Simulation summary

V2Ru3Fe3 in R3m, Cr substitutional on vanadium (14-fold site), 1 out of 8 by DFT-PBEsol (remark: doubtful) → energy of substitution 0.95 eV
LaNi2Ga5 in Immm by r2SCAN+rVV10 → cell volume per atom 16.6 Å³/atom
M'-YTaO4 in P2/c, Rh substituting for Ta, 1 in 4 by DFT-PBEsol → cell spin magnetic moment 2 μB, largest local magnetic moment (spin contribution) 0.848 μB
La2Al4Sn3Si in Amm2 by mBEEF → ΔHf -0.27 eV/atom
CdAlSbTe in R3m, Bi substitutional on Te, 1 out of 7 by r2SCAN+D3(BJ)-ATM → theoretical maximum gap around the Fermi energy 1.195 eV, theoretical E_LUMO − E_HOMO 0.000 eV
Sc2InAl2N5 in Imm2 by MACE-MPA-0 (machine-learned potential) → cell volume per atom 10.6 Å³/atom
ScRu2CoGa4 in R-3m, (11-20) surface, 6.4 Å film by DFT-r2SCAN → electron work function 4.41 eV
InGa4AsSb4 in R3m by r2SCAN+SOC → D(E) averaged from about 0.4 eV below to about 0.4 eV above EF 0.038 states/eV per atom